DFT-r2SCAN run on AgMn₄Se₈ (space group F-43m) finished: log-log slope of magnetic moment versus volume = 0.67, inverse volume compressibility = 48.7 GPa
DFT-r2SCAN run on RhPtAu₂ (space group P4mm) finished: log-log slope of magnetic moment versus volume = 1.83, inverse volume compressibility = 190 GPa